Simulation summary

Within r²SCAN+rVV10//rev-vdW-DF2, the AlPd (201) surface (P2_13) (outer planes as cut: Al/Al/Al/Al at depths of 0.0/0.3/0.7/1.0 Å) (remark: not checked against measurements) is found to have a work function of 4.18 eV.